Task: estimate the binary-encounter-Bethe (BEB) theory on Hartree-Fock orbitals with an ωB97M-V threshold result for gaseous SnMe3(OSiMe3) (name: trimethyl(trimethylsiloxo)tin) (remark: not checked against measurements).
Answer: electron-impact ionization rate coefficient (Maxwellian electrons, kT = 2 eV) 4.6e-16 m³/s, electron-impact ionization rate coefficient (Maxwellian electrons, kT = 3 eV) 4.1e-15 m³/s, electron-impact ionization rate coefficient (Maxwellian electrons, kT = 5 eV) 3e-14 m³/s and electron-impact ionization rate coefficient (Maxwellian electrons, kT = 10 eV) 1.7e-13 m³/s

Q: What does binary-encounter-Bethe (BEB) theory on Hartree-Fock orbitals with an ωB97M-V threshold give for gaseous SeH(SiH3) (name: hydrido(silyl)selenium) (remark: not checked against measurements)?
A: The electron-impact ionization rate coefficient (Maxwellian electrons, kT = 2 eV) is 3.5e-16 m³/s, the electron-impact ionization rate coefficient (Maxwellian electrons, kT = 3 eV) is 2.6e-15 m³/s, the electron-impact ionization rate coefficient (Maxwellian electrons, kT = 5 eV) is 1.6e-14 m³/s and the electron-impact ionization rate coefficient (Maxwellian electrons, kT = 10 eV) is 7.4e-14 m³/s.

Q: What does binary-encounter-Bethe (BEB) theory on Hartree-Fock orbitals with an ωB97M-V threshold give for gaseous F2 (name: fluorine) (remark: not checked against measurements)?
A: The electron-impact ionization rate coefficient (Maxwellian electrons, kT = 2 eV) is 3.2e-18 m³/s, the electron-impact ionization rate coefficient (Maxwellian electrons, kT = 3 eV) is 6.4e-17 m³/s, the electron-impact ionization rate coefficient (Maxwellian electrons, kT = 5 eV) is 8.6e-16 m³/s and the electron-impact ionization rate coefficient (Maxwellian electrons, kT = 10 eV) is 8e-15 m³/s.

Q: What does binary-encounter-Bethe (BEB) theory on Hartree-Fock orbitals with an ωB97M-V threshold give for gaseous MgH(OEt) (name: ethoxohydridomagnesium) (remark: not checked against measurements)?
A: The electron-impact ionization rate coefficient (Maxwellian electrons, kT = 2 eV) is 4.9e-16 m³/s, the electron-impact ionization rate coefficient (Maxwellian electrons, kT = 3 eV) is 3.4e-15 m³/s, the electron-impact ionization rate coefficient (Maxwellian electrons, kT = 5 eV) is 1.9e-14 m³/s and the electron-impact ionization rate coefficient (Maxwellian electrons, kT = 10 eV) is 8.6e-14 m³/s.

Task: estimate the binary-encounter-Bethe (BEB) theory on Hartree-Fock orbitals with an ωB97M-V threshold result for gaseous WF3 (name: tungsten trifluoride) (remark: not checked against measurements; Hartree-Fock's electronic state may differ from DFT's; a ground state's spin is unsure).
Answer: electron-impact ionization rate coefficient (Maxwellian electrons, kT = 2 eV) 2.4e-16 m³/s, electron-impact ionization rate coefficient (Maxwellian electrons, kT = 3 eV) 1.5e-15 m³/s, electron-impact ionization rate coefficient (Maxwellian electrons, kT = 5 eV) 8.6e-15 m³/s and electron-impact ionization rate coefficient (Maxwellian electrons, kT = 10 eV) 4.3e-14 m³/s

Task: estimate the binary-encounter-Bethe (BEB) theory on Hartree-Fock orbitals with an ωB97M-V threshold result for gaseous Rh(iPr-amd)(CO) (name: carbonyl(N,N'-diisopropylacetamidinato)rhodium) (remark: not checked against measurements; Hartree-Fock's electronic state may differ from DFT's).
Answer: electron-impact ionization rate coefficient (Maxwellian electrons, kT = 2 eV) 1.1e-15 m³/s, electron-impact ionization rate coefficient (Maxwellian electrons, kT = 3 eV) 7.1e-15 m³/s, electron-impact ionization rate coefficient (Maxwellian electrons, kT = 5 eV) 4.2e-14 m³/s and electron-impact ionization rate coefficient (Maxwellian electrons, kT = 10 eV) 2.1e-13 m³/s

Q: What does binary-encounter-Bethe (BEB) theory on Hartree-Fock orbitals with an ωB97M-V threshold give for gaseous ZnMe (name: methylzinc) (remark: not checked against measurements)?
A: The electron-impact ionization rate coefficient (Maxwellian electrons, kT = 2 eV) is 6e-16 m³/s, the electron-impact ionization rate coefficient (Maxwellian electrons, kT = 3 eV) is 3.1e-15 m³/s, the electron-impact ionization rate coefficient (Maxwellian electrons, kT = 5 eV) is 1.4e-14 m³/s and the electron-impact ionization rate coefficient (Maxwellian electrons, kT = 10 eV) is 5.5e-14 m³/s.

Task: estimate the binary-encounter-Bethe (BEB) theory on Hartree-Fock orbitals with an ωB97M-V threshold result for gaseous Pd(allyl)2 (name: bis(allyl)palladium) (remark: not checked against measurements; Hartree-Fock's electronic state may differ from DFT's).
Answer: electron-impact ionization rate coefficient (Maxwellian electrons, kT = 2 eV) 8.4e-16 m³/s, electron-impact ionization rate coefficient (Maxwellian electrons, kT = 3 eV) 5.3e-15 m³/s, electron-impact ionization rate coefficient (Maxwellian electrons, kT = 5 eV) 2.9e-14 m³/s and electron-impact ionization rate coefficient (Maxwellian electrons, kT = 10 eV) 1.4e-13 m³/s

Task: estimate the binary-encounter-Bethe (BEB) theory on Hartree-Fock orbitals with an ωB97M-V threshold result for gaseous ZnMe(SiCl3) (name: methyl(trichlorosilyl)zinc) (remark: not checked against measurements).
Answer: electron-impact ionization rate coefficient (Maxwellian electrons, kT = 2 eV) 3.5e-16 m³/s, electron-impact ionization rate coefficient (Maxwellian electrons, kT = 3 eV) 3.1e-15 m³/s, electron-impact ionization rate coefficient (Maxwellian electrons, kT = 5 eV) 2.2e-14 m³/s and electron-impact ionization rate coefficient (Maxwellian electrons, kT = 10 eV) 1.2e-13 m³/s

Q: What does binary-encounter-Bethe (BEB) theory on Hartree-Fock orbitals with an ωB97M-V threshold give for gaseous ZnI (name: zinc monoiodide) (remark: not checked against measurements)?
A: The electron-impact ionization rate coefficient (Maxwellian electrons, kT = 2 eV) is 6.8e-16 m³/s, the electron-impact ionization rate coefficient (Maxwellian electrons, kT = 3 eV) is 4.3e-15 m³/s, the electron-impact ionization rate coefficient (Maxwellian electrons, kT = 5 eV) is 2.1e-14 m³/s and the electron-impact ionization rate coefficient (Maxwellian electrons, kT = 10 eV) is 8.4e-14 m³/s.

Q: What does binary-encounter-Bethe (BEB) theory on Hartree-Fock orbitals with an ωB97M-V threshold give for gaseous VF (name: vanadium monofluoride) (remark: not checked against measurements; Hartree-Fock's electronic state may differ from DFT's)?
A: The electron-impact ionization rate coefficient (Maxwellian electrons, kT = 2 eV) is 5.9e-16 m³/s, the electron-impact ionization rate coefficient (Maxwellian electrons, kT = 3 eV) is 2.8e-15 m³/s, the electron-impact ionization rate coefficient (Maxwellian electrons, kT = 5 eV) is 1.1e-14 m³/s and the electron-impact ionization rate coefficient (Maxwellian electrons, kT = 10 eV) is 4.3e-14 m³/s.

Task: estimate the binary-encounter-Bethe (BEB) theory on Hartree-Fock orbitals with an ωB97M-V threshold result for gaseous Mo(EtCp)2H (name: bis(ethylcyclopentadienyl)hydridomolybdenum) (remark: not checked against measurements; Hartree-Fock's electronic state may differ from DFT's).
Answer: electron-impact ionization rate coefficient (Maxwellian electrons, kT = 2 eV) 2.1e-15 m³/s, electron-impact ionization rate coefficient (Maxwellian electrons, kT = 3 eV) 1.2e-14 m³/s, electron-impact ionization rate coefficient (Maxwellian electrons, kT = 5 eV) 6.1e-14 m³/s and electron-impact ionization rate coefficient (Maxwellian electrons, kT = 10 eV) 2.8e-13 m³/s

Task: estimate the binary-encounter-Bethe (BEB) theory on Hartree-Fock orbitals with an ωB97M-V threshold result for gaseous TaCl4(NC4H8) (name: tetrachloro(pyrrolidino)tantalum) (remark: not checked against measurements; Hartree-Fock's electronic state may differ from DFT's).
Answer: electron-impact ionization rate coefficient (Maxwellian electrons, kT = 2 eV) 4.1e-16 m³/s, electron-impact ionization rate coefficient (Maxwellian electrons, kT = 3 eV) 4e-15 m³/s, electron-impact ionization rate coefficient (Maxwellian electrons, kT = 5 eV) 3e-14 m³/s and electron-impact ionization rate coefficient (Maxwellian electrons, kT = 10 eV) 1.7e-13 m³/s

Q: What does binary-encounter-Bethe (BEB) theory on Hartree-Fock orbitals with an ωB97M-V threshold give for gaseous CoOCl (name: chlorooxocobalt) (remark: not checked against measurements; its ionization threshold is unsure; Hartree-Fock's electronic state may differ from DFT's)?
A: The electron-impact ionization rate coefficient (Maxwellian electrons, kT = 2 eV) is 1.1e-16 m³/s, the electron-impact ionization rate coefficient (Maxwellian electrons, kT = 3 eV) is 1.1e-15 m³/s, the electron-impact ionization rate coefficient (Maxwellian electrons, kT = 5 eV) is 8e-15 m³/s and the electron-impact ionization rate coefficient (Maxwellian electrons, kT = 10 eV) is 4.5e-14 m³/s.

Task: estimate the binary-encounter-Bethe (BEB) theory on Hartree-Fock orbitals with an ωB97M-V threshold result for gaseous NbOBr3 (name: tribromooxoniobium) (remark: not checked against measurements; Hartree-Fock's electronic state may differ from DFT's).
Answer: electron-impact ionization rate coefficient (Maxwellian electrons, kT = 2 eV) 2.6e-16 m³/s, electron-impact ionization rate coefficient (Maxwellian electrons, kT = 3 eV) 2.7e-15 m³/s, electron-impact ionization rate coefficient (Maxwellian electrons, kT = 5 eV) 2e-14 m³/s and electron-impact ionization rate coefficient (Maxwellian electrons, kT = 10 eV) 1.1e-13 m³/s

Task: estimate the binary-encounter-Bethe (BEB) theory on Hartree-Fock orbitals with an ωB97M-V threshold result for gaseous RuCl2(CO)2 (name: dicarbonyldichlororuthenium) (remark: not checked against measurements; Hartree-Fock's electronic state may differ from DFT's).
Answer: electron-impact ionization rate coefficient (Maxwellian electrons, kT = 2 eV) 3.6e-16 m³/s, electron-impact ionization rate coefficient (Maxwellian electrons, kT = 3 eV) 2.9e-15 m³/s, electron-impact ionization rate coefficient (Maxwellian electrons, kT = 5 eV) 1.9e-14 m³/s and electron-impact ionization rate coefficient (Maxwellian electrons, kT = 10 eV) 1e-13 m³/s

Q: What does binary-encounter-Bethe (BEB) theory on Hartree-Fock orbitals with an ωB97M-V threshold give for gaseous CH3CF=CH2 (name: 2-fluoropropene) (remark: not checked against measurements)?
A: The electron-impact ionization rate coefficient (Maxwellian electrons, kT = 2 eV) is 1.4e-16 m³/s, the electron-impact ionization rate coefficient (Maxwellian electrons, kT = 3 eV) is 1.1e-15 m³/s, the electron-impact ionization rate coefficient (Maxwellian electrons, kT = 5 eV) is 7.8e-15 m³/s and the electron-impact ionization rate coefficient (Maxwellian electrons, kT = 10 eV) is 4.5e-14 m³/s.

Q: What does binary-encounter-Bethe (BEB) theory on Hartree-Fock orbitals with an ωB97M-V threshold give for gaseous AlMe(NHtBu) (name: (tert-butylamido)(methyl)aluminium) (remark: not checked against measurements)?
A: The electron-impact ionization rate coefficient (Maxwellian electrons, kT = 2 eV) is 1e-15 m³/s, the electron-impact ionization rate coefficient (Maxwellian electrons, kT = 3 eV) is 5.6e-15 m³/s, the electron-impact ionization rate coefficient (Maxwellian electrons, kT = 5 eV) is 2.9e-14 m³/s and the electron-impact ionization rate coefficient (Maxwellian electrons, kT = 10 eV) is 1.4e-13 m³/s.

Task: estimate the binary-encounter-Bethe (BEB) theory on Hartree-Fock orbitals with an ωB97M-V threshold result for gaseous BMe2(SiCl3) (name: dimethyl(trichlorosilyl)borane) (remark: not checked against measurements).
Answer: electron-impact ionization rate coefficient (Maxwellian electrons, kT = 2 eV) 2.8e-16 m³/s, electron-impact ionization rate coefficient (Maxwellian electrons, kT = 3 eV) 2.8e-15 m³/s, electron-impact ionization rate coefficient (Maxwellian electrons, kT = 5 eV) 2.2e-14 m³/s and electron-impact ionization rate coefficient (Maxwellian electrons, kT = 10 eV) 1.2e-13 m³/s

Task: estimate the binary-encounter-Bethe (BEB) theory on Hartree-Fock orbitals with an ωB97M-V threshold result for gaseous P(O)H2 (name: dihydridooxophosphorus) (remark: not checked against measurements).
Answer: electron-impact ionization rate coefficient (Maxwellian electrons, kT = 2 eV) 1e-16 m³/s, electron-impact ionization rate coefficient (Maxwellian electrons, kT = 3 eV) 8.8e-16 m³/s, electron-impact ionization rate coefficient (Maxwellian electrons, kT = 5 eV) 6e-15 m³/s and electron-impact ionization rate coefficient (Maxwellian electrons, kT = 10 eV) 3.3e-14 m³/s

Q: What does binary-encounter-Bethe (BEB) theory on Hartree-Fock orbitals with an ωB97M-V threshold give for gaseous AlCl3(NMe3) (name: trichloro(trimethylamine)aluminium) (remark: not checked against measurements)?
A: The electron-impact ionization rate coefficient (Maxwellian electrons, kT = 2 eV) is 3e-16 m³/s, the electron-impact ionization rate coefficient (Maxwellian electrons, kT = 3 eV) is 3.1e-15 m³/s, the electron-impact ionization rate coefficient (Maxwellian electrons, kT = 5 eV) is 2.4e-14 m³/s and the electron-impact ionization rate coefficient (Maxwellian electrons, kT = 10 eV) is 1.4e-13 m³/s.

Q: What does binary-encounter-Bethe (BEB) theory on Hartree-Fock orbitals with an ωB97M-V threshold give for gaseous SbO(OH) (name: hydroxooxoantimony) (remark: not checked against measurements)?
A: The electron-impact ionization rate coefficient (Maxwellian electrons, kT = 2 eV) is 1.5e-16 m³/s, the electron-impact ionization rate coefficient (Maxwellian electrons, kT = 3 eV) is 1.3e-15 m³/s, the electron-impact ionization rate coefficient (Maxwellian electrons, kT = 5 eV) is 8.9e-15 m³/s and the electron-impact ionization rate coefficient (Maxwellian electrons, kT = 10 eV) is 4.7e-14 m³/s.

Task: estimate the binary-encounter-Bethe (BEB) theory on Hartree-Fock orbitals with an ωB97M-V threshold result for gaseous SbCl2(NCO) (name: dichloro(isocyanato)antimony) (remark: not checked against measurements).
Answer: electron-impact ionization rate coefficient (Maxwellian electrons, kT = 2 eV) 1.9e-16 m³/s, electron-impact ionization rate coefficient (Maxwellian electrons, kT = 3 eV) 1.9e-15 m³/s, electron-impact ionization rate coefficient (Maxwellian electrons, kT = 5 eV) 1.5e-14 m³/s and electron-impact ionization rate coefficient (Maxwellian electrons, kT = 10 eV) 8.6e-14 m³/s

Task: estimate the binary-encounter-Bethe (BEB) theory on Hartree-Fock orbitals with an ωB97M-V threshold result for gaseous SnCl(OMe) (name: chloro(methoxo)tin) (remark: not checked against measurements).
Answer: electron-impact ionization rate coefficient (Maxwellian electrons, kT = 2 eV) 2.7e-16 m³/s, electron-impact ionization rate coefficient (Maxwellian electrons, kT = 3 eV) 2.3e-15 m³/s, electron-impact ionization rate coefficient (Maxwellian electrons, kT = 5 eV) 1.6e-14 m³/s and electron-impact ionization rate coefficient (Maxwellian electrons, kT = 10 eV) 8e-14 m³/s